Calculated properties

According to PBEsol+D3(BJ), a 2D sheet of BiSbSe₂Te in No. 160 (layer count 2) has a CBM depth below vacuum of 4.7 eV. According to PBEsol, the (11-20) surface of CdSnTe3 in R3m (4.4 Å film) has a CBM depth below vacuum of 3.9 eV. At the RPBE level, the MgCd₂Te₃ (112̄0) surface in No. 156 (4.7 Å thick film) shows a CBM depth below vacuum of 3.0 eV. According to r2SCAN+D3(BJ), a 2D sheet of In₂TeSe in No. 160 (layer count 3) (remark: doubtful) has a CBM depth below vacuum of 4.1 eV. At the PBEsol level, the ZrO₂ (100) surface in No. 12 (19.0 Å thick film) shows a CBM depth below vacuum of 2.8 eV. In the lab, ZrO2 (phase not stated) shows an electron affinity of 2.5 eV. According to HSE06@PBE, the CdZnTe₂ (112̄0) surface in No. 156 (9.0 Å thick film) has a CBM depth below vacuum of 3.5 eV. At the PBEsol level, the gamma-CuI (110) surface in No. 216 (14.7 Å thick film) shows a CBM depth below vacuum of 3.2 eV. Experiment gives CuI (F-43m) an electron affinity of 3 eV. According to PBE, the GaAl₂As₃ (010) surface in No. 44 (12.1 Å thick film) has a CBM depth below vacuum of 4.2 eV. According to r²SCAN, a 2D sheet of BAs in No. 194 (1L) has a CBM depth below vacuum of 4.1 eV. At the HSE06@PBE level, the hexagonal Rb₃Sb (0001) surface (5.6 Å thick film) shows a CBM depth below vacuum of 1.6 eV. In the lab, Rb3Sb (cubic) shows an electron affinity of 1.2 eV (p-type photocathode). At the PBE level, a sheet of Ti2N2ClBr (remark: doubtful) shows a CBM depth below vacuum of 5.6 eV. According to PBEsol, the (100) surface of LaSi2NbO8 in I-4m2 (3.4 Å film) has a CBM depth below vacuum of 5.4 eV. According to PBE, a 2D sheet of Sn₃Se₄S₂ has a CBM depth below vacuum of 5.1 eV. According to PBEsol, a 2D sheet of GeCr₂SiSe₆ has a CBM depth below vacuum of 4.8 eV. According to revTPSS, a film with its surfaces parallel to the (112̄0) planes of YAlO₃ (roughly 11 angstroms thick, using the ordered phase's crystallographic axes, outermost oxygen atoms replaced by selenium) has a CBM depth below vacuum of 4.3 eV. According to r2SCAN+D3(BJ), the AlNbO₄ (010) surface in No. 60 (11.3 Å thick film) has a CBM depth below vacuum of 3.9 eV. At the LDA level, a 2D sheet of In₂Ga₂SSe₃ in No. 8 (layer count 2) (remark: doubtful) shows a CBM depth below vacuum of 4.5 eV. At the r2SCAN+D3(BJ)-ATM level, the GaAlInP₃ (112̄0) surface in No. 156 (5.9 Å thick film) shows a CBM depth below vacuum of 4.8 eV. According to PBE, the Li₄BaN₂ (110) surface in No. 141 (6.8 Å thick film) has a CBM depth below vacuum of 1.8 eV. According to r²SCAN, the wurtzite InSb (101̄0) surface (8.0 Å thick film) has a CBM depth below vacuum of 3.8 eV. As measured, InSb (F-43m) has an electron affinity of 4.59 eV (300 K). According to HSE06, a 2D sheet of CeZrO₂S₂ in No. 160 (1L) (remark: doubtful) has a CBM depth below vacuum of 5.9 eV. According to LDA, the Mg₂ZnO₃ (010) surface in No. 71 (6.3 Å thick film) has a CBM depth below vacuum of 3.0 eV. According to vdW-DF2, the Ge₂Si (100) surface in No. 119 (d_slab = 4.0 Å, hydrogen termination) has a CBM depth below vacuum of 3.3 eV. According to PBEsol, a 2D sheet of BiSbI₂Br₄ has a CBM depth below vacuum of 4.1 eV.